Calculated properties

Task: estimate the SevenNet-0 (machine-learned potential) result for BaFeRhP2 in I-4m2 (remark: without LO-TO splitting).
Answer: highest optical phonon frequency at Γ 316 cm⁻¹

Q: What does HSE06+D3 give for a 2D sheet of Cu2SnCl6 in R3, No. 146 (4-layer)?
A: The cleavage energy E_cl is 0.2 J/m².

Task: estimate the HSE06 hybrid DFT result for the (010) facet of Fe3PdNi6 in P21/m, No. 11 (8.1 Å thin film) (remark: doubtful).
Answer: work function φ 4.6 eV

Task: estimate the HISS result for the (110) facet of YAlC in Cmcm, No. 63 (16.2 Å thin film).
Answer: electronic DOS in a window of about ±0.2 eV centered on the Fermi energy 0.279 states/eV per atom

Task: estimate the TPSS result for MoCrC2 in P63/mmc, No. 194.
Answer: electronic DOS in a window of about ±0.4 eV centered on the Fermi energy 0.573 states/eV per atom

Task: estimate the r2SCAN+rVV10 result for the Pb_Sn defect in Ag2HgSnSTe3 in Cm, No. 8 (1 out of 4).
Answer: ΔE_sub 0.6 eV

Q: What does HSE06 hybrid DFT give for the (010) facet of Ga2Al3As5 in Cm, No. 8 (6.0 Å thin film)?
A: The calculated band-gap energy is 0.9 eV.

Task: estimate the mBEEF result for FeGaGe in Fddd.
Answer: electronic DOS in a window of about ±0.4 eV centered on the Fermi energy 0.423 states/eV per atom, spin polarization ratio near the Fermi energy -15.68 % and maximum site-projected spin moment 1.588 μ_B

Q: What does GGA-PBEsol give for Ga substituting for Hg in Ag2HgSnSSe3 in Cm (1 in 4)?
A: The ΔE_sub is -0.5 eV.

Q: What does WC give for a neutral Cu vacancy (4-fold site) in covellite CuS in P63/mmc (36-atom cell)?
A: The electronic DOS in a window of about ±0.4 eV centered on the Fermi energy is 0.378 states/eV per atom.

Q: What does r2SCAN meta-GGA give for Co substituting for Sn in Cu3Sn in P63/mmc (1 in 6)?
A: The electronic DOS in a window of about ±0.4 eV centered on the Fermi energy is 0.295 states/eV per atom, the spin polarization ratio near the Fermi energy is -5.47 %, the net spin magnetisation per cell is 2.034 μ_B and the maximum site-projected spin moment is 1.955 μ_B.

Task: estimate the PBEsol+SOC result for the C_O defect (next to 2 V) in cubic hafnium pyrovanadate in Pa-3, No. 205 (1 out of 28).
Answer: net spin magnetisation per cell 2.002 μ_B and highest atom-resolved orbital moment m_L in absolute value 0.000 μ_B

Task: estimate the optPBE-vdW result for the (010) surface of Pb3SSe2 in P21/m (8.5 Å film).
Answer: E_vac − E_CBM 3.7 eV

Task: estimate the HSE06 hybrid DFT result for the (100) facet of BaSrMgAs2 in Cmc21, No. 36 (9.0 Å thin film).
Answer: calculated band-gap energy 1.1 eV

Task: estimate the HSE06+D3(BJ) result for beta-selenium dioxide.
Answer: calculated max. energy gap near E_F 5.192 eV and calculated gap between the highest occupied and lowest unoccupied levels 5.192 eV

Q: What does GGA-PBEsol give for Al3In2P3Sb2 in Imm2, No. 44?
A: The heat of formation is -0.2 eV atom⁻¹.